DFT results

PaPtP (protactinium platinum phosphide) (P63/mmc, hexagonal) by DFT-PBE => mass density 13.16 g/cc, formation energy ΔEcp relative to the most competing phases 36 meV/atom, cohesive energy 6.43 eV/atom, DOS at the Fermi level 0.86 per eV per atom
RbRh2TaO6 (R-3) by DFT-r2SCAN => mass density 5.80 g/cc, formation energy ΔEcp relative to the most competing phases 63 meV/atom, cohesive energy 5.48 eV/atom
AgTaO3 (silver tantalate) (C2/c, monoclinic) by DFT-r2SCAN => mass density 7.72 g/cc, cohesive energy 6.05 eV/atom [experiment: AgTaO3 (perovskite type): density 9.244 g/cm³ (X-ray cell volume)]
Mg2RhAs (magnesium rhodium arsenide) (F-43m, cubic) by DFT-PBEsol => mass density 5.90 g/cc, DOS at the Fermi level 0.26 per eV per atom